Calculated properties

According to r²SCAN, CaO8P2SnSr (P21/m, monoclinic) has a size of the Ca NMR quadrupolar coupling C_Q of 2.14 MHz, a frequency of the uppermost Ca NQR line of 0.424 MHz, an EFG tensor eigenvalue V_zz for Sn of -32.4 ×10²¹ V/m² and a Sn-site field-gradient asymmetry parameter of 0.03.
According to r2SCAN+U, Br2Cl4Cs2Np (I4/mmm, tetragonal) has a size of the Br NMR quadrupolar coupling C_Q of 60.7 MHz, a frequency of the uppermost Br NQR line of 30.3 MHz, an EFG tensor eigenvalue V_zz for Cl of 3.17 ×10²¹ V/m², a Cl-site field-gradient asymmetry parameter of 0.01, a size of the Cl NMR quadrupolar coupling C_Q of 6.26 MHz and a frequency of the uppermost Cl NQR line of 3.13 MHz.